Simulation summary

PBEsol run on amorphous SiO2 surface model (OH coverage = 4.1 nm⁻²), band of the bend of OH bonded to Si (mixed with the Si-O stretch of OH bonded to Si; motion of the slab's own bonds; one mode per cell) at the reacting site after the step O-H* + Si(nPr)Cl3 → O-Si(nPr)Cl2* + HCl, 1.5 nm² cell (remark: not checked against measurements; one small patch, and a learned potential made the glass; the product may have lower forms; rough, from few k-points) finished: IR intensity per cell summed over both in-plane directions = 34 km/mol